According to LAK with a full core hole on r²SCAN geometries, an O atom (neighbours Ga at 1.83 Å (which has 4 O), Ga at 1.86 Å (4 O), In at 2.17 Å (5 O); 2.64 Å from the defect) at an O vacancy (charge 0; the missing O was bonded to 2 In and 2 Ga; nearest metals Ga at 1.5 Å, In at 1.8 Å, In at 2.2 Å, Ga at 2.5 Å and Ga at 3.7 Å) in non-crystalline In-Ga oxide of metal composition In:Ga = 1:2 (1 eV broadening, energy scale calibrated to ZnO's measured peak) (remark: such values missed their lab check; a learned potential made the glass) has an O K-edge onset energy (σ = 0.25 Mb) of 532.52 eV, a center of gravity of the O K-edge absorption from 528 to 548 eV of 538.31 eV, an O K-edge XAS peak position (1st of 3 peaks) of 534.1 eV, an O K-edge XAS peak position (peak 2 of 3) of 535.6 eV and an energy position of peak 3 of 3 in the O K-edge absorption spectrum of 539.9 eV.

At the LAK with a full core hole on r²SCAN geometries level, an O atom (neighbours Ga at 1.81 Å (which has 4 O), Zn at 2.11 Å (4 O), In at 2.24 Å (4 O), In at 2.49 Å (5 O); 2.14 Å from the defect) at an O vacancy (charge +2; the missing O was bonded to 2 In and 1 Ga; nearest metals In at 2.2 Å, Ga at 2.3 Å, In at 2.4 Å, In at 3.3 Å and Ga at 3.6 Å) in amorphous InGaZnO4 of low density (5.53 g/cm³) (1 eV broadening, energy scale calibrated to ZnO's measured peak) (remark: such values missed their lab check; a learned potential made the glass) shows an O K-edge onset energy (σ = 0.25 Mb) of 531.82 eV, a center of gravity of the O K-edge absorption from 528 to 548 eV of 538.15 eV, an O K-edge XAS peak position (1st of 5 peaks) of 533.1 eV, an O K-edge XAS peak position (peak 2 of 5) of 534.7 eV, an energy position of peak 3 of 5 in the O K-edge absorption spectrum of 538.0 eV and an O K-edge XAS peak position (4th of 5 peaks) of 543.2 eV.

At the LAK with a full core hole on r²SCAN geometries level, an O atom (of a hydroxyl; neighbours In at 2.23 Å (which has 6 O), In at 2.30 Å (6 O), In at 2.48 Å (6 O); H at 0.974 Å; 0.97 Å from the defect) at interstitial H (charge +1; as a hydroxyl; nearest metals In at 2.6 Å, Zn at 2.7 Å, In at 2.8 Å, In at 2.8 Å and Ga at 2.9 Å) in In-Ga-Zn oxide (amorphous, 5:1:6 metal atomic ratio) (1 eV broadening, energy scale calibrated to ZnO's measured peak) (remark: such values missed their lab check; a learned potential made the glass) shows an O K-edge onset energy (σ = 0.25 Mb) of 533.43 eV, a center of gravity of the O K-edge absorption from 528 to 548 eV of 538.97 eV, an O K-edge XAS peak position (1st of 2 peaks) of 535.6 eV and an O K-edge XAS peak position (peak 2 of 2) of 538.7 eV.

At the r²SCAN with half a core hole level, an O atom (neighbours Ga at 1.83 Å (which has 5 O), Ga at 1.84 Å (4 O), Zn at 2.11 Å (5 O)) in non-crystalline Ga-Zn oxide of metal composition Ga:Zn = 5:1 (defect-free, quenched sample 3, 1 eV broadening, energy scale calibrated to ZnO's measured peak) (remark: such values missed their lab check; a learned potential made the glass) shows an O K-edge onset energy (σ = 0.25 Mb) of 532.58 eV, a center of gravity of the O K-edge absorption from 528 to 548 eV of 538.92 eV and a X-ray energy at which the O K-edge absorption has its only peak of 536.4 eV.

According to LAK with a full core hole on r²SCAN geometries, an O atom (neighbours Zn at 1.96 Å (which has 5 O), In at 2.10 Å (6 O), In at 2.22 Å (6 O)) in In-Ga-Zn oxide (amorphous, 3:1:2 metal atomic ratio) (defect-free, quenched sample 6, 1 eV broadening, energy scale calibrated to ZnO's measured peak) (remark: such values missed their lab check; a learned potential made the glass) has an O K-edge onset energy (σ = 0.25 Mb) of 530.98 eV, a center of gravity of the O K-edge absorption from 528 to 548 eV of 538.45 eV, an O K-edge XAS peak position (1st of 4 peaks) of 532.4 eV, an O K-edge XAS peak position (peak 2 of 4) of 533.6 eV, an energy position of peak 3 of 4 in the O K-edge absorption spectrum of 537.8 eV and an O K-edge XAS peak position (4th of 4 peaks) of 541.6 eV.

At the r²SCAN with half a core hole level, an O atom (neighbours Ga at 1.85 Å (which has 4 O), Zn at 1.98 Å (4 O), Zn at 1.98 Å (4 O), Zn at 2.33 Å (5 O)) in non-crystalline Ga-Zn oxide of metal composition Ga:Zn = 1:5 (defect-free, quenched sample 7, 1 eV broadening, energy scale calibrated to ZnO's measured peak) (remark: such values missed their lab check; a learned potential made the glass) shows an O K-edge onset energy (σ = 0.25 Mb) of 532.21 eV, a center of gravity of the O K-edge absorption from 528 to 548 eV of 538.85 eV, an O K-edge XAS peak position (1st of 2 peaks) of 536.1 eV and an O K-edge XAS peak position (peak 2 of 2) of 544.3 eV.

According to LAK with a full core hole on r²SCAN geometries, the O atom (of those within 4 Å) whose 1s level changes most at an O vacancy (charge +2) in In-Ga-Zn oxide (amorphous, 1:4:1 metal atomic ratio) (remark: such values missed their lab check; a learned potential made the glass; most sites include a lasting rearrangement of the glass) has a mean of 34 site-resolved O K-edge NEXAFS onsets (threshold of 0.25 Mb, spectra broadened by 1 eV and calibrated to the experimental peak of ZnO) of 532.13 eV, an O K-edge XANES onset energy (minimum across 34 sites, 0.25 Mb cross-section criterion, 1 eV broadening, energy scale aligned with the measured ZnO peak) of 531.13 eV, an upper end of the range of oxygen K-edge onsets across 34 sites (defined at 0.25 Mb, 1 eV spectral broadening, energy axis calibrated with the measured ZnO peak) of 533.27 eV, an O K-edge onset std. dev. (1σ, 34 sites) of 0.55 eV, a site-averaged oxygen K-edge X-ray absorption onset for the 4 atoms bound to 2 gallium and 1 zinc (taken at 0.25 Mb after 1 eV broadening and calibration to the experimental peak of ZnO) of 532.01 eV and an arithmetic mean of the oxygen K-edge onsets of the 11 sites whose bonding environment is 3 Ga (defined at 0.25 Mb, 1 eV spectral broadening, energy axis calibrated with the measured ZnO peak) of 532.47 eV.

According to r²SCAN with a full core hole, an O atom (neighbours Ga at 1.82 Å (which has 5 O), In at 2.09 Å (5 O), In at 2.17 Å (5 O)) in In-Ga-Zn oxide (amorphous, 2:1:3 metal atomic ratio) (defect-free, quenched sample 2, 1 eV broadening, energy scale calibrated to ZnO's measured peak) (remark: such values missed their lab check; a learned potential made the glass) has an O K-edge onset energy (σ = 0.25 Mb) of 531.66 eV, a center of gravity of the O K-edge absorption from 528 to 548 eV of 538.87 eV, an O K-edge XAS peak position (1st of 4 peaks) of 533.0 eV, an O K-edge XAS peak position (peak 2 of 4) of 539.0 eV, an energy position of peak 3 of 4 in the O K-edge absorption spectrum of 541.5 eV and an O K-edge XAS peak position (4th of 4 peaks) of 544.3 eV.

According to LAK with a full core hole on r²SCAN geometries, an O atom (of a hydroxyl; neighbours Ga at 1.85 Å (which has 4 O), In at 2.21 Å (6 O); H at 1.000 Å; 1.0 Å from the defect) at interstitial H (charge +1; as a hydroxyl; nearest metals Ga at 2.4 Å, In at 2.6 Å, In at 2.9 Å, Zn at 3.0 Å and Ga at 3.1 Å) in amorphous In-Ga-Zn oxide (In:Ga:Zn = 2:3:1) (1 eV broadening, energy scale calibrated to ZnO's measured peak) (remark: such values missed their lab check; a learned potential made the glass; includes a lasting rearrangement of the glass) has an O K-edge onset energy (σ = 0.25 Mb) of 533.40 eV, a center of gravity of the O K-edge absorption from 528 to 548 eV of 539.64 eV, an O K-edge XAS peak position (1st of 3 peaks) of 535.8 eV, an O K-edge XAS peak position (peak 2 of 3) of 538.2 eV and an energy position of peak 3 of 3 in the O K-edge absorption spectrum of 543.5 eV.

At the LAK with a full core hole on r²SCAN geometries level, an O atom (neighbours Ga at 1.85 Å (which has 5 O), Ga at 1.88 Å (5 O), Ga at 1.94 Å (4 O); 2.62 Å from the defect) at an O vacancy (charge 0; the missing O was bonded to 3 Ga; nearest metals Ga at 1.5 Å, Ga at 1.6 Å, Ga at 2.1 Å, Ga at 3.3 Å and Ga at 3.4 Å) in non-crystalline In-Ga oxide of metal composition In:Ga = 1:5 (1 eV broadening, energy scale calibrated to ZnO's measured peak) (remark: such values missed their lab check; a learned potential made the glass) shows an O K-edge onset energy (σ = 0.25 Mb) of 532.20 eV, a center of gravity of the O K-edge absorption from 528 to 548 eV of 539.06 eV, an O K-edge XAS peak position (1st of 5 peaks) of 533.9 eV, an O K-edge XAS peak position (peak 2 of 5) of 535.7 eV, an energy position of peak 3 of 5 in the O K-edge absorption spectrum of 538.2 eV and an O K-edge XAS peak position (4th of 5 peaks) of 541.4 eV.

At the r²SCAN with half a core hole level, an O atom (neighbours Zn at 2.00 Å (which has 5 O), In at 2.09 Å (6 O), In at 2.12 Å (6 O); 2.66 Å from the defect) at an O vacancy (charge +2; the missing O was bonded to 4 In; nearest metals In at 2.0 Å, In at 2.5 Å, In at 2.9 Å, In at 3.0 Å and Zn at 3.2 Å) in amorphous In-Zn oxide (In:Zn = 5:1) (1 eV broadening, energy scale calibrated to ZnO's measured peak) (remark: such values missed their lab check; a learned potential made the glass; includes a lasting rearrangement of the glass) shows an O K-edge onset energy (σ = 0.25 Mb) of 530.67 eV, a center of gravity of the O K-edge absorption from 528 to 548 eV of 538.36 eV, an O K-edge XAS peak position (1st of 2 peaks) of 532.9 eV and an O K-edge XAS peak position (peak 2 of 2) of 538.2 eV.

At the LAK with a full core hole on r²SCAN geometries level, the O atom (of those within 4 Å) whose 1s level changes most at an O vacancy (charge +2) in In-Ga-Zn oxide (amorphous, 1:2:1 metal atomic ratio) (remark: such values missed their lab check; a learned potential made the glass; some sites aren't minima in HSE06; some sites include a lasting rearrangement of the glass) shows a mean of 34 site-resolved O K-edge NEXAFS onsets (threshold of 0.25 Mb, spectra broadened by 1 eV and calibrated to the experimental peak of ZnO) of 531.97 eV, an O K-edge XANES onset energy (minimum across 34 sites, 0.25 Mb cross-section criterion, 1 eV broadening, energy scale aligned with the measured ZnO peak) of 530.28 eV, an upper end of the range of oxygen K-edge onsets across 34 sites (defined at 0.25 Mb, 1 eV spectral broadening, energy axis calibrated with the measured ZnO peak) of 533.16 eV, an O K-edge onset std. dev. (1σ, 34 sites) of 0.53 eV, a site-averaged oxygen K-edge X-ray absorption onset for the 6 atoms bound to 2 gallium and 1 zinc (taken at 0.25 Mb after 1 eV broadening and calibration to the experimental peak of ZnO) of 532.32 eV and a site-averaged oxygen K-edge X-ray absorption onset for the 3 atoms bound to 2 gallium and 2 zinc (taken at 0.25 Mb after 1 eV broadening and calibration to the experimental peak of ZnO) of 532.35 eV.

According to r²SCAN with a full core hole, an O atom (neighbours Ga at 1.82 Å (which has 4 O), Ga at 1.86 Å (4 O), Zn at 1.98 Å (4 O)) in In-Ga-Zn oxide (amorphous, 1:1:2 metal atomic ratio) (defect-free, quenched sample 8, 1 eV broadening, energy scale calibrated to ZnO's measured peak) (remark: such values missed their lab check; a learned potential made the glass) has an O K-edge onset energy (σ = 0.25 Mb) of 532.78 eV, a center of gravity of the O K-edge absorption from 528 to 548 eV of 538.59 eV and a X-ray energy at which the O K-edge absorption has its only peak of 535.4 eV.

According to r²SCAN with half a core hole, an O atom (neighbours Zn at 1.97 Å (which has 5 O), Zn at 2.02 Å (4 O), Zn at 2.05 Å (4 O), Zn at 2.15 Å (5 O)) in non-crystalline In-Zn oxide of metal composition In:Zn = 1:5 (defect-free, quenched sample 3, 1 eV broadening, energy scale calibrated to ZnO's measured peak) (remark: such values missed their lab check; a learned potential made the glass) has an O K-edge onset energy (σ = 0.25 Mb) of 531.36 eV, a center of gravity of the O K-edge absorption from 528 to 548 eV of 538.78 eV, an O K-edge XAS peak position (1st of 4 peaks) of 533.9 eV, an O K-edge XAS peak position (peak 2 of 4) of 536.4 eV, an energy position of peak 3 of 4 in the O K-edge absorption spectrum of 539.1 eV and an O K-edge XAS peak position (4th of 4 peaks) of 541.3 eV.

According to r²SCAN with a full core hole, an O atom (neighbours Zn at 1.92 Å (which has 4 O), Zn at 1.94 Å (4 O), Zn at 1.96 Å (4 O), Zn at 2.25 Å (5 O)) in non-crystalline In-Zn oxide of metal composition In:Zn = 1:3 (defect-free, quenched sample 5, rearranged to a lower form, 1 eV broadening, energy scale calibrated to ZnO's measured peak) (remark: such values missed their lab check; a learned potential made the glass) has an O K-edge onset energy (σ = 0.25 Mb) of 531.90 eV, a center of gravity of the O K-edge absorption from 528 to 548 eV of 538.73 eV, an O K-edge XAS peak position (1st of 2 peaks) of 534.6 eV and an O K-edge XAS peak position (peak 2 of 2) of 541.9 eV.

At the r²SCAN with half a core hole level, an O atom (neighbours Ga at 1.82 Å (which has 4 O), Ga at 1.86 Å (4 O), In at 2.15 Å (6 O)) in non-crystalline In-Ga oxide of metal composition In:Ga = 1:1 (defect-free, quenched sample 5, 1 eV broadening, energy scale calibrated to ZnO's measured peak) (remark: such values missed their lab check; a learned potential made the glass) shows an O K-edge onset energy (σ = 0.25 Mb) of 532.50 eV, a center of gravity of the O K-edge absorption from 528 to 548 eV of 539.26 eV, an O K-edge XAS peak position (1st of 2 peaks) of 536.4 eV and an O K-edge XAS peak position (peak 2 of 2) of 540.2 eV.